Task: estimate the r²SCAN result for Mn substituting for Ru in RuO2 (P42/mnm) (1 in 8) (remark: doubtful: the cells may be in different spin or electronic states, so their differences needn't come from the stated change).
Answer: density of states within about 0.4 eV of the Fermi level 0.428 states/eV per atom and net spin moment of the cell 0.970 μB

Task: estimate the r2SCAN+SOC result for mercury at the gallium position (next to 5 Ga, 1 Sn and 6 Ti) in Ti<sub>4</sub>Ga<sub>5</sub>Sn (P4/m) (1 in 15).
Answer: density of states within about 0.4 eV of the Fermi level 0.507 states/eV per atom